Simulation summary

| Compound | Method | Remark | BDE(0 K) [eV] |
|---|---|---|---|
| gas-phase dissociation SnCpCl3 → SnCpCl2 + Cl | ωB97M-V//ωB97X-D3(BJ) | not checked against measurements | 3.65 |